compound, symmetry, system, method, peak τ-scaled power factor σS²/τ at 300 K [×10¹⁰ W/(m K² s)], peak τ-scaled power factor σS²/τ at 600 K [×10¹⁰ W/(m K² s)], peak τ-scaled power factor σS²/τ at 900 K [×10¹⁰ W/(m K² s)]
YScGe2O7, C2, electrons, r2SCAN with spin–orbit coupling, 2.9, 7.7, 13